the diopside-type CaMgGe2O6 (001) surface (outermost layer 2 O, subsurface O) was studied in r²SCAN, where its E_surf equals 1.24 J/m^2. When FeSi2 (β, Cmce) is measured, the ionisation energy is 4.71 eV (n-type film, epitaxial on Si(111), photoelectron threshold). the orthorhombic iron disilicide (110) surface (outermost layer Si, subsurface Si and Si, from the bulk band edges) was studied in HSE, where its ionization potential (IP) equals 5.10 eV. Within HSE, boron-site beryllium in RbNa2BO3 [Pmmn] (remark: further charges may be stable) is found to have a (1-/0) thermodynamic transition level above the valence band edge of 1.34 eV and a (1-/0) thermodynamic transition level below the conduction band edge of 3.51 eV. Within r2SCAN with HSE06 band edges, interstitial H in Cu2HgSiTeS3 [Cm] is found to have a (1-/1+) thermodynamic transition level above the valence band edge of 0.81 eV and a (1-/1+) thermodynamic transition level below the conduction band edge of 0.40 eV. The (111) surface of Th3Tl5 [Cmcm] (ending in Tl over Tl and Th) was studied in r²SCAN, where its shift of the outer Tl atoms toward the vacuum, relative to the slab midplane equals 0.04 angstrom. Within r²SCAN, the ordered Sr0.5Ca0.5O2 (10-2) surface [C2] (outermost layer O, subsurface O and SrCa) is found to have an E_surf of 1.36 J/m^2. Within r2SCAN with HSE06 band edges, an yttrium interstitial in zircon-type yttrium orthophosphate is found to have a zero-phonon line (ZPL) for electron capture at q = +2 of 3.96 eV, a dFC (electron capture, initial charge state +2) of 2.18 eV, a mean phonon energy ħω for electron capture at q = +2 of 31 meV, a classical barrier for nonradiative electron capture in the +2 charge state of 0.36 eV, an Eem (radiative e⁻ capture, initial charge +2) of 1.78 eV and a luminescence band width at 300 K for capture of an electron by the defect with charge +2 of 0.83 eV. Within r²SCAN, the ZnH2Se2O8 (010) surface [P2_1/c] (outermost layer O (out of 3 O), subsurface Se, 2 O (out of 3 O), O and ZnH, from the bulk band edges) is found to have an ionization potential (IP) of 10.00 eV. Antisite aluminum on the gallium sublattice in SrGaAlS4 [P4/nbm] was studied in r2SCAN with HSE06 band edges, where its (0/1+) thermodynamic transition level above the valence band edge equals 0.08 eV and its (0/1+) thermodynamic transition level below the conduction band edge equals 3.67 eV. A sulfur-site vacancy in BaCu3InS4 [Ama2] (site multiplicity 4, Wyckoff letter b, coordinates 0.25, 0.41, 0.73) was studied in HSE (remark: further charges may be stable), where its (0/1+) thermodynamic transition level above the valence band edge equals 0.06 eV and its (0/1+) thermodynamic transition level below the conduction band edge equals 1.96 eV. Hydrogen at an interstitial site in Sr2GaSiP [P2_1/m] was studied in HSE (remark: further charges may be stable), where its (1-/1+) thermodynamic transition level above the valence band edge equals 0.36 eV and its (1-/1+) thermodynamic transition level below the conduction band edge equals 0.08 eV. Within r2SCAN with HSE06 band edges, O on F's site in BaCa2(CO3)2F2 [Cmcm] (remark: further charges may be stable) is found to have a (1-/0) thermodynamic transition level above the valence band edge of 2.36 eV and a (1-/0) thermodynamic transition level below the conduction band edge of 4.42 eV. the TaNb5 (001) surface [Cmmm] (outermost layer 3 Nb, subsurface TaNb2 and, on the other side, outermost layer TaNb2, subsurface 3 Nb) was studied in r²SCAN, where its average surface energy of the two slab faces equals 2.28 J/m^2 and its mean surface stress (fxx + fyy)/2 (tension positive) equals 2.7 N/m. Zr migration by the interstitial mechanism in Ga2O3 [C2/m] (β-phase, charge +4) was studied in HSE (remark: In r2SCAN a form with the displaced host atom further from the guest, or the host further rearranged, lies up to 0.2 eV below the lowest compact form), where its migration barrier along [0 1 0] equals 1.42 eV. A barium-site vacancy in barium tetratitanate (BaTi4O9) [Pmmn] was studied in r2SCAN with HSE06 band edges, where its (3+/4+) thermodynamic transition level above the valence band edge equals 0.11 eV, its (3+/4+) thermodynamic transition level below the conduction band edge equals 4.32 eV, its (2+/3+) thermodynamic transition level above the valence band edge equals 0.79 eV, its (2+/3+) thermodynamic transition level below the conduction band edge equals 3.64 eV, its (1+/2+) thermodynamic transition level above the valence band edge equals 1.16 eV and its (1+/2+) thermodynamic transition level below the conduction band edge equals 3.27 eV. zirconium selenite (Zr(SeO3)2) [P-3m1] was studied in r2SCAN+rVV10, where its layer height h from lowest to highest nucleus equals 3.87 angstrom, its monolayer strain on release from the crystal equals -0.4 %, its basal spacing of the crystal equals 5.24 angstrom and its shortest interatomic distance between layers equals 3.33 angstrom.